DFT results

Calculations on In2Mn2N3Cl3 (space group #187) with PET-OMat-S (machine-learned potential) yield a V/N of 16.8 Å3/atom.